According to r2SCAN+rVV10, the reaction SiMe3* → SiMe2* + Me* (further dissociation; following SiMe3(NMe2) → SiMe3* + NMe2*; the grafted Si is bonded to one Ir of the surface) on bare Ir(111) surface (1.02 nm² cell) has a q_Bader of the reacting Ir atom at the TS of -0.03 e, a q_Bader of the reacting Si atom at the TS of 2.56 e and a q_Bader of the reacting C atom at the TS of -0.68 e.